Calculated properties

bare monoclinic HfO2(001), surface Hf atom (bonded to 6 O, and to F of the adsorbate; 1.2 Å below the adsorbate-free surface's top heavy atom) beside reacted MoF6 (split into F4Mo (on Hf and O) and 2 × F (on Hf)), coverage 0.95 per nm² by HSE06 ΔSCF on r²SCAN+rVV10 geometries (remark: its lab check passed, but had no case like this; the surface is metastable, as it has a lower form; other products may be lower; less sure for a transition metal in a compound) -> XPS chemical shift of Hf 4f7/2 from the substrate component 0.44 eV